According to PBE0-D3(BJ), the gas-phase reaction SEt2 → SEt + Et has a R(S-C_LG) in the reactant, LG = leaving group of 1.807 Å, a cumulative Wiberg-Mayer bond order of the leaving ligand to the remaining fragment of 1.00, a relaxed force constant of the cleaved bond, before cleavage of 292 N/m, a q_Bader(leaving ligand) in the reactant of 0.01 e and an electronic bond dissociation energy without fragment relaxation of 345 kJ mol⁻¹.